DFT results

IrNi3Ge4 (P21/m)
functional: MACE-MPA-0 (machine-learned potential)
remark: without LO-TO splitting
ω_max(Γ): 261 cm^-1

Fe3Co2Ni2 (Cm), +3% biaxial strain in the (010) plane
functional: PBEsol
density of states at the Fermi level: 1.158 states/eV per atom
spin polarization around the Fermi energy: -71.05 %
maximum local spin moment: 2.656 Bohr magnetons
strain energy: 21.85 meV atom⁻¹
mean biaxial stress (tension positive): 9.784 GPa

FeLaSi (P4/nmm)
functional: MACE-MPA-0 (machine-learned potential)
cell volume per atom: 19.5 A^3/atom

L12 Pd3Sc
functional: PET-OMat-S (machine-learned potential)
longitudinal sound velocity vl (polycrystalline): 4.725 km/s
transverse wave speed cT in a polycrystalline solid: 2.343 km/s
Debye temperature ΘD from the average sound velocity: 310.2 K